{"compound": "Ga4Sn", "space_group": "C2/m", "method": "WC", "density of states within about 0.2 eV of the Fermi energy [states/eV per atom]": 0.353, "free-carrier plasma energy averaged over all directions [eV]": 7.679, "direction-averaged resistivity scaling figure of merit (ρ0λ) [10⁻¹⁶ Ω m²]": 10.13}
{"compound": "CaLi4P2", "space_group": "R-3m, rhombohedral", "method": "HSE06", "cell volume per atom [Å³/atom]": 16.4}
{"compound": "ordered LiSrBr0.5Cl2.5", "space_group": "P1, triclinic", "system": "on the lattice of Li2Ca2BrCl5", "method": "MACE-MPA-0 (machine-learned potential)", "lowest zone-center optical phonon frequency (negative if imaginary) [1/cm]": 57.69}
{"compound": "Ru3Al5", "space_group": "I4mm, tetragonal", "method": "r2SCAN", "cell volume per atom [Å³/atom]": 14.0}
{"compound": "Fe8Co3Ni", "space_group": "C2/m, monoclinic", "method": "SevenNet-l3i5 (machine-learned potential)", "heat of formation [eV atom⁻¹]": -0.13}
{"compound": "TiMnAlGa", "space_group": "I4/mmm", "method": "r2SCAN", "remark": "doubtful", "B0 [GPa]": 106}
{"compound": "ZrTaAlC", "space_group": "P-6m2, hexagonal", "method": "HSE06", "remark": "doubtful: it includes the strain energy of another functional's geometry", "heat of formation [eV atom⁻¹]": -0.74}
{"compound": "fluorite-type CoSi2", "space_group": "Fm-3m", "system": "+6.75% shear strain between [110] and [001]", "method": "AM05", "density of states within about 0.2 eV of the Fermi energy [states/eV per atom]": 0.354, "mean magnitude of the group velocity on the Fermi surface [10⁵ m/s]": 7.095}